tetragonal LiAuZr in I4mm, #107, at the lattice parameters of ZrAuCu by PBEsol (remark: doubtful: the average over energy may be far from the value at the Fermi level itself, and can even change the other way) => density of states within about 0.2 eV of the Fermi level 0.541 states/eV per atom